Simulation summary

According to PBEsol on HSE06 geometries, a Mn(i) center in zinc-blende SiGe (an ordered alloy, charge +2, spin 5/2, about Td symmetry, nucleus: Mn with 4 Si at 2.51 to 2.52 Å and 6 Ge at 2.83 Å, part of the defect and with the most spin) (remark: transition-metal guests' couplings missed their lab check; the orbital term is left out, and may be large) has an A_iso(⁵⁵Mn) of -69.2 MHz and an A_aniso(⁵⁵Mn) (A∥ = A_iso + 2A_aniso) of 0.00 MHz. At the r2SCAN molecular dynamics level, a knocked-on nitrogen atom in hexagonal GaN (space group P63mc) (wurtzite lattice, 4 Ga nearest neighbours, simulation cell of 192 atoms at 0 K, initial velocity at roughly 3° to [10-10] and 59° to the direction towards a bonded neighbour, along a line passing 0.5 Å from the Ga atom 3.7 Å in front, a single 20.6 eV recoil event) shows a PKA displacement at t = 292.6 fs of 4.62 Å and a PKA displacement at t = 439.21 fs of 4.55 Å. At the hybrid DFT (HSE06) level, an Ag(Zn)-N(O) pair in wurtzite ZnO (ground-state structure at each charge state q) (remark: not checked against measurements) shows a minimum principal component of the elastic dipole tensor for q = 0 (positive = expansive) of 5.3 eV, an intermediate eigenvalue of the elastic dipole tensor in charge state 0 (positive for lattice expansion) of 7.1 eV and a maximum eigenvalue of the elastic dipole tensor P_ij for q = 0 (positive = expansive) of 8.7 eV. At the DFT (r2SCAN) level, an In atom (bonded to 5 O; 3.22 Å from the defect) at an O vacancy holding two H (charge +2; as one H on metal and a hydroxyl; the missing O was bonded to 3 In and 1 Zn; nearest metals In at 2.1 Å, In at 2.1 Å, In at 2.6 Å, Zn at 2.9 Å and In at 3.2 Å) in amorphous oxide of In and Zn in the atomic ratio 2:1 (remark: not checked against measurements; a learned potential made the glass; without the cell's charged background, about 0.2 eV higher per unit of positive charge; with the core hole its sign may differ) shows an initial-state In 1s core-level binding energy shift relative to the In average in the defect-free film of 0.09 eV and an In 1s binding energy shift in the initial-state approximation, relative to the same atom without the defect of 0.07 eV. At the hybrid DFT (HSE06) level, a Be(In) center in cubic In2O3 (charge +1, spin 1, on the In site with 6 O at a mean 2.19 Å, about C1 symmetry, nucleus: In with 6 O at 2.12 to 2.27 Å, 2.23 Å from the atom with the most spin) (remark: a lower, rearranged state exists; the isotropic part lacks core polarization) shows an indium-115 isotropic HFC constant of -37.0 MHz and an axial hyperfine parameter b for indium-115 (with A∥ = a + 2b) of -1.26 MHz. According to ωB97X-D3(BJ), the transition state of the gas-phase protolysis Nb((CH3)3CN)(N(CH3)2)3 + H2O2 → Nb((CH3)3CN)(N(CH3)2)2(OOH) + HN(CH3)2 (singlet path) has a d(H–N) of the forming bond of 1.23 Å and a Mayer bond order of the incipient H···N bond of 0.51. At the optB88-vdW//rev-vdW-DF2 level, Zr(CH3NCH2) adsorbed on Al-terminated D023-ZrAl3(110) (remark: the same calculation in rev-vdW-DF2 missed its lab check) shows an E_f (vs. Zr(s), CH4(g), NH3(g), H2(g)) of 1.32 eV. According to ωB97M-V/SMD//B3LYP-D4, the aqueous cleavage of the Ge-O bond of Ge(OH)3-OGe(OH)3 (a cluster model of GeO2) by HF (1 further explicit water, etchant at 1 mol/L, associative path) (remark: this method missed its lab check) has a third-intermediate (adduct) electronic energy relative to the reactants at infinite separation of -45.0 kJ mol⁻¹, an electronic energy of TS4 (Ge–O bond cleavage) relative to the separated reactants of -38.8 kJ mol⁻¹ and an E_elec(PC) rel. to isolated reactants of -60.0 kJ mol⁻¹. At the r2SCAN+rVV10 level, the reaction Si-O + H2S → Si-SH + H-O of one molecule with one Si-O bond in La2Si2O7 (amorphous) (at one 1.61 Å bond picked for a low transition state, with the attacked Si bonded to 4 O, and the leaving O to 1 Si and 2 La at angles of 99° and 109° to the bond, with the molecule beside it, before it reacts) (remark: a learned potential made the glass; other bonds change too) shows a r(Si_attacked–O_leaving) of 1.61 Å, a distance of the molecule's sulfur atom from the attacked silicon atom of 3.02 Å, a distance between the S of the molecule and the transferred H of 1.34 Å and an internuclear distance r from the migrating H to the leaving-group O of 2.51 Å. At the r2SCAN+rVV10 level, the reaction Si2H6(g) → SiH3* + SiH3* (dissociative adsorption; SiH3 goes to the In atom and SiH3 to the Sb atom) at two bonded surface atoms (bare In and bare Sb) on InSb(110) surface without adsorbates (1.80 nm² simulation cell) shows a length of the newly formed Si-In bond in the product of 2.59 Å and a length of the newly formed Si-Sb bond in the product of 2.55 Å. At the DFT (PBEsol) level, the band of the O-H stretch of hydrogen-bonded OH bonded to two Hf (one mode per cell) at the reacting site after the step O-H* + ZrCl4 → O-ZrCl3* + HCl on hydroxylated m-HfO2(-111) with 2.3 terminal and 2.3 bridging OH groups per nm² (slab model with a cell area of 1.3 nm²) (remark: the product may have lower forms) shows an avg. bond length (stretching bonds) of 1.038 Å. According to r2SCAN+rVV10, the band of the Si-O stretch of O bonded to Hf and Si (mixed with the umbrella of SiH3 bonded to O; antisymmetric Hf-O stretch of O bonded to Hf and Si; the lower in wavenumber of 2 such; one mode per cell) at the reacting site after the step Hf-O-H* + SiH3(NiPr2) → Hf-O-SiH3* + HNiPr2 (earlier: HfCl4 binds at O-H and loses Cl as HCl, then H2O replaces the grafted group's Cl with OH, releasing HCl (three times)) on hydroxylated α-cristobalite SiO2(101) (single silanols, 4.9 OH/nm²) (slab model with a cell area of 1.6 nm²) (remark: such values missed their lab check in r2SCAN+rVV10; the product may have lower forms) has a band position (harmonic approximation) of 1036 cm⁻¹ and a harmonic frequency of the deuterated isotopologue (D replacing H) of 1016 cm⁻¹. According to ωB97M-V/SMD//B3LYP-D4, the oxidation of the Ge–Ge bond in the Ge model cluster Ge(GeH3)(OH)2-GeH3 by aqueous H2SO5 (stepwise oxidation mechanism, with 3 additional explicit waters, etchant as a preformed complex at 1 M) (remark: this method missed its lab check; no saddle was found, so a constrained structure stands in for it) has a TS1 electronic energy relative to infinitely separated reactants (Ge-O bond forming, H transferring) of 0.0 kJ mol⁻¹. At the transition-state theory on rev-vdW-DF2 on r2SCAN+rVV10 geometries level, one NO molecule in amorphous TiSi2O6 (remark: not checked against measurements; a learned potential made the glass; the search can miss sites where the gas takes an electron or reacts; uncertain by an order of magnitude or more; a real film may be far more permeable; in some cells the top is approximate, as no saddle converged) shows a median log10 gas permeability over 5 cells (mol·m⁻¹·s⁻¹·Pa⁻¹, dilute limit, 200 °C) of -25.2, a median log10 gas permeability over 5 cells (mol·m⁻¹·s⁻¹·Pa⁻¹, dilute limit, 400 °C) of -22.3 and a median log10 gas permeability over 5 cells (mol·m⁻¹·s⁻¹·Pa⁻¹, dilute limit, 900 °C) of -19.3. At the LAK on r2SCAN geometries level, an O atom (bonded to 2 In and 2 Zn; 3.36 Å from the defect) (the higher in coupling of 2 such) at an O vacancy (charge +2; the missing O was bonded to 2 In and 2 Zn; nearest metals Zn at 2.3 Å, Zn at 2.3 Å, In at 2.7 Å, In at 3.0 Å and Zn at 3.0 Å) in amorphous oxide of In and Zn in the atomic ratio 1:2 (remark: such values missed their lab check; a learned potential made the glass) shows a C_Q(¹⁷O) of 1.97 MHz. According to hybrid DFT (HSE06), a S(O)-Zn(Ga) pair in β-Ga2O3 (ground-state structure at each charge state q) (remark: not checked against measurements) has a lowest of the three principal elastic dipole components, charge -1, Fermi level pinned to the VBM (positive = lattice dilation) of 12.2 eV, an intermediate principal value of the force dipole tensor (elastic dipole, positive for dilation of the crystal) in the -1 charge state, E_F at the valence band top of 15.6 eV and an elastic dipole tensor, max. principal value (q = -1, E_F at VBM, > 0 for expansion) of 18.5 eV.